{"compound": "SnBeS2", "space_group": "Cm, #8", "method": "HSE06@PBE", "calculated minimum direct band gap [eV]": 2.892}
{"compound": "Y2GaInN4", "space_group": "Cm, #8", "method": "DFT (r2SCAN)", "average electron effective mass [mₑ]": 0.16}
{"compound": "WMoO6", "space_group": "P21/m, #11", "system": "ordering with P21/m symmetry, 0% of pairs unlike", "method": "rev-vdW-DF2", "a [Å]": 3.840, "unit-cell parameter b [Å]": 3.738, "lattice parameter c [Å]": 14.21, "density [g/cm3]": 6.122, "nearest-neighbor distance averaged over all atoms [Å]": 1.788, "conventional unit cell angle β [deg]": 91.66}
{"compound": "RbCa4AsO3", "space_group": "P-6m2, #187", "method": "MACE-MPA-0 (machine-learned potential)", "remark": "without LO-TO splitting", "highest Γ-point phonon frequency [cm⁻¹]": 476}